1. CCCCC* on Al/Cu-terminated θ-CuAl2(101): rev-vdW-DF2 (remark: the surface itself rearranges) q_ads (Bader) -2.87 e, adsorption-induced work function change at a coverage of one adsorbate per 1.41 nm² 0.20 eV, ω_max of the adsorbate (harmonic) 1865 cm-1
2. the hcp Ru(0001) / 7 atomic planes of N-terminated rock-salt TaN(111) / hcp Ru(0001) junction, listed from the bottom up, matched at 4:3:4 surface cells, strained by up to 0.3%, each crystal's close-packed rows turned from the last one's by 30° then 30°: RPBE (remark: the same calculation in r2SCAN missed its lab check; an idealized interface; a layer is distorted or partly rebuilt; counted to the lower form of the bare face) interfacial work of adhesion between TaN and the underlying Ru 1.17 J/m^2, adhesion energy between the TaN and the upper Ru 1.17 J/m^2
3. an As vacancy near the interface of Al2O3 on cation-terminated In0.5Ga0.5As(001), 7.9 Å into the In0.5Ga0.5As from interface 1, the upper cation-terminated (001) face of In0.5Ga0.5As against Al2O3, at a site bonded to 2 Ga + 2 In, Fermi level at the VBM of In0.5Ga0.5As, against grey As: HISS (remark: one site in one model; the defect moves or rebonds away from this site; not converged with the cell's size; not checked against measurements) E^f (q = -3) 6.88 eV
4. gas-phase reaction Ta((CH3)3CN)(N(CH3)2)3 + SiH2Cl2 ⟶ Ta(SiH2ClNC(CH3)3)(N(CH3)2)3Cl, an addition: PBE0-D3(BJ)//ωB97X-D3(BJ) (remark: not checked against measurements) TS enthalpy at 298 K relative to separated reactants (singlet pathway, step 2 of 2) -8.2 kJ/mol